DFT results

* wurtzite AlN, point defect Ni<sub>Al</sub>, charge 0, spin 3/2, about C3v symmetry, nucleus: N with 4 Al at 1.89 to 1.90 Å, 4.78 Å from the atom with the most spin, mean of 9 alike: HSE06 hybrid DFT smallest-magnitude principal value of the ¹⁴N hyperfine tensor 0.24 MHz, intermediate-magnitude principal value of the ¹⁴N hyperfine tensor 0.25 MHz, ¹⁴N HFC tensor principal value of greatest magnitude 0.84 MHz, core-polarization contribution to the ¹⁴N isotropic hyperfine coupling constant -0.14 MHz